| crystal | theory | remark | result |
|---|---|---|---|
| Al$_3$Sc(111)/orthorhombic perovskite-structured LaScO$_3$(001) | r²SCAN+rVV10 | this method failed a lab check: a work of adhesion's change between two substrates | work of separation 1.38 J/m²; W$_{ad}$ (capped at 2γ_metal) 1.38 J/m²; contact angle 95 ° |
| Cu(001)/matlockite-structured BiOCl(001) | r²SCAN+rVV10 with HSE06 band edges | - | Schottky barrier Φ$_n$ -0.12 eV |
| B2 TiRe(100) on a tetragonal AlInP$_2$(100) [zincblende (110)] substrate | r²SCAN+rVV10 with HSE06 band edges | this method failed a lab check: a barrier's change between two metals on one substrate | Schottky barrier Φ$_n$ 1.13 eV; Schottky barrier Φ$_p$ 1.06 eV |
| Tl(0001) on La-ended La2SiO5(010) (X1 oxyorthosilicate structure) | r²SCAN+rVV10 with HSE06 band edges | - | Schottky barrier Φ$_n$ 2.27 eV |
| β′-TaRu(101) on a tetragonal TeO$_2$(101) substrate | r²SCAN+rVV10 with HSE06 band edges | this method failed a lab check: a barrier's change between two metals on one substrate | Schottky barrier Φ$_n$ 1.32 eV; Schottky barrier Φ$_p$ 2.80 eV |
| Fd-3m NdMg2(111) on Im-3m Ta(111) | r²SCAN+rVV10 | - | work of separation 2.89 J/m²; d$_{min}$ (film–substrate) 2.85 Å; contact potential across the interface -0.65 eV |
| tetragonal CuInS$_2$(110)/zinc-blende BeTe(110) heterointerface | HSE06 | this method missed its lab check | electron barrier from BeTe into CuInS$_2$ -1.71 eV |
| trigonal Ta$_2$C(01$\bar{1}$1)/antiperovskite Ti$_3$AlC(100) stack | r²SCAN+rVV10 | - | work of separation 4.26 J/m²; d$_{min}$ (film–substrate) 2.17 Å; contact potential across the interface 0.11 eV |